Computed values

| Formula | Space group | System | Functional | Remark | Result | measured |
|---|---|---|---|---|---|---|
| trigonal MgSrO2 | P3121 | - | MACE-MPA-0 (machine-learned potential) | - | Voigt–Reuss–Hill shear modulus 37.41 GPa; E_VRH 97.57 GPa; elastic tensor component C11 139.8 GPa; elastic tensor component C12 69.57 GPa; elastic tensor component C13 49.55 GPa; elastic tensor component C33 133.2 GPa | - |
| tetragonal GaZn3La | I4mm | - | PET-OMat-S (machine-learned potential) | - | cell volume per atom 19.9 Å3/atom | - |
| trigonal Ga2Zr4CN | P-3m1 | - | SCAN+rVV10 | doubtful: the average over energy may be far from the value at the Fermi level itself, and can even change the other way | density of states within about 0.2 eV of the Fermi energy 0.332 states/eV per atom | - |
| ZrMoN2 | Pmmn | - | MN15-L | - | density of states within about 0.2 eV of the Fermi energy 0.508 states/eV per atom | - |
| tetragonal Sb2GeS | I-42d | - | PET-MAD-S 1.6 (machine-learned potential) | - | formation enthalpy 0.33 eV per atom | - |
| gamma-cesium lead triiodide | Pnma | uniaxially strained by -2.4% along [100] | CHGNet 0.3.0+D3(BJ) (machine-learned potential) | - | lowest zone-centre optic mode frequency (negative when imaginary) 13.46 cm⁻¹ | - |
| tetragonal Mg2SrH6 | P4/mmm | - | MS2 | - | formation enthalpy -0.45 eV per atom | - |
| rhombohedral Mo2NbC2 | R-3m | - | PET-OMAD-S (machine-learned potential) | - | elastic tensor component C44 25.39 GPa; VRH Poisson's ratio 0.389; aggregate compressional wave velocity V_P 6.308 km/s; isotropic aggregate V_S 2.694 km/s; Debye temperature from elastic constants 398.4 K | - |
| monoclinic Al2C3 | C2/m | - | MGGAC | - | theoretical band gap 0.00 eV | - |
| trigonal Zn6SSe5 | P3m1 | - | HISS | - | theoretical band gap 2.95 eV | - |
| monoclinic ZnVBr4 | C2/m | same cell size and shape as VCdBr4 | DFT (LDA) | - | largest atomic spin magnetic moment 2.565 Bohr magnetons | - |
| WSTe | R3m | -1.5% biaxial strain in the (0001) plane | PBEsol on HSE06 bands + SOC | - | 300 K electron mobility averaged over x, y and z 372.4 cm² V⁻¹ s⁻¹; electron mobility (strain-plane average, 300 K) 396.7 cm² V⁻¹ s⁻¹; out-of-plane electron mobility at 300 K under in-plane strain 323.8 cm² V⁻¹ s⁻¹; hole mobility μ_h at 300 K (averaged over directions) 139.2 cm² V⁻¹ s⁻¹; average hole mobility in the strained plane at 300 K 163.2 cm² V⁻¹ s⁻¹; out-of-plane hole mobility at 300 K (normal to the strain plane) 91.26 cm² V⁻¹ s⁻¹ | - |
| SrSiO3 | Pm-3m | at 10 GPa | TPSSh | - | theoretical smallest valence-to-conduction band gap at the same k-point 5.508 eV | - |
| Sr4SSe3 | P4/mmm | - | DFT (LDA) | - | formation enthalpy -2.16 eV per atom | - |
| trigonal Sc3InN2As2 | P3m1 | - | PET-MAD-S 1.6 (machine-learned potential) | - | formation enthalpy -0.91 eV per atom | - |
| trigonal Sn2HfO6 | P-31m | - | DFT (r2SCAN) | - | lowest zone-centre optic mode frequency (negative when imaginary) 104.8 cm⁻¹; average high-frequency dielectric constant 4.209; isotropically averaged refractive index n(λ → ∞) 2.052 | - |
| monoclinic PbRbH2 | C2 | - | BEEF-vdW | - | hole effective mass (harmonic mean over directions) 1.200 m_0 | - |
| hexagonal ZnRbSb | P63/mmc | - | DFT (r2SCAN) | without LO-TO splitting | top zone-centre optical mode 202 cm⁻¹ | - |
| cubic ZnInYLa | F-43m | - | DFT (LDA) | - | density of states within about 0.2 eV of the Fermi energy 0.942 states/eV per atom; average electron speed at the Fermi level 2.402 10⁵ m/s | - |
| scheelite-type barium molybdate | I41/a | -1.5% (001) biaxial strain | hybrid DFT (HSE06) | - | theoretical smallest valence-to-conduction band gap at the same k-point 5.630 eV | unstrained BaMoO4 (scheelite, I41/a): optical gap = 4.47 eV (powder, ball-milled 30 min at 850 rpm, crystallite size 27 nm, UV-Vis absorption) |
| tetragonal ZrLaAs | P4/nmm | - | PET-MAD-S 1.6 (machine-learned potential) | without LO-TO splitting | top zone-centre optical mode 229 cm⁻¹ | - |
| cubic ZnRhZrMg | F-43m | - | DFT (LDA) | - | formation enthalpy -0.47 eV per atom | - |
| tetragonal CuSn2 | I4/mcm | - | hybrid DFT (HSE06) | - | density of states within about 0.4 eV of the Fermi energy 0.346 states/eV per atom; maximum zone-centre phonon frequency ω_max of the modelled cell 137.2 cm⁻¹ | - |
| rhombohedral ZnHg2MgSe4 | R3m | - | DFT (r2SCAN) | - | hole effective mass (harmonic mean over directions) 0.143 m_0 | - |
| In2Ga2AlAs2P3 | Cm | - | hybrid DFT (HSE06) | doubtful: it includes the strain energy of another functional's geometry | ΔE_mix vs. Imm2 In2Ga2AlP5 and Imm2 In2Ga2AlAs5 3.325 meV atom⁻¹ | - |
| tetragonal Ga2CuLiSe4 | I-4 | - | SevenNet-0 (machine-learned potential) | - | cell volume per atom 23.3 Å3/atom | - |
| Pb3CdTe4 | C2/m | - | DFT (PBEsol) | - | Voigt–Reuss–Hill shear modulus 20.14 GPa; E_VRH 52.87 GPa; VRH Poisson's ratio 0.312; aggregate compressional wave velocity V_P 3.011 km/s; isotropic aggregate V_S 1.573 km/s | - |
| Y3As2Se | C2/m | - | DFT (PBEsol) | - | density of states within about 0.4 eV of the Fermi energy 0.280 states/eV per atom; maximum zone-centre phonon frequency ω_max of the modelled cell 214.1 cm⁻¹ | - |
| orthorhombic PbSnSeTe | Pmm2 | - | SevenNet-l3i5 (machine-learned potential) | - | cell volume per atom 32.7 Å3/atom | - |
| trigonal Ti2W2S7Se | P3m1 | ε_biax = +3% in the (0001) plane, all other strains zero | OFR2 | - | density of states within about 0.4 eV of the Fermi energy 0.307 states/eV per atom | - |
| monoclinic SnMgP2O8 | C2/m | - | DFT (PBEsol) | - | incompressibility 83 GPa | - |
| CaBi2SnO6 | R3 | +1% uniaxial strain along [11-20], other dimensions held | MACE-MPA-0 (machine-learned potential) | - | E_strain 0.640 meV atom⁻¹; σ (uniaxial, tension positive) 1.328 GPa | - |